Simulation summary

Cu5YS4 (space group Immm) was studied in r2SCAN, where its heat of formation equals -0.68 eV atom⁻¹.
Within r2SCAN, PtNi14Co (space group Amm2) is found to have a plasma energy ħω_p of 5.40 eV, a root-mean-square Fermi velocity of 3.34 ×10⁵ m/s, a product of electrical resistivity ρ and carrier mean free path λ of 7.96 ×10⁻¹⁶ Ω m², a minimum plasma frequency of 5.07 eV, a ħω_p (max) of 5.58 eV and an electrical resistivity times electron mean free path (ρ·λ) for transport along the best axis of 6.97 ×10⁻¹⁶ Ω m².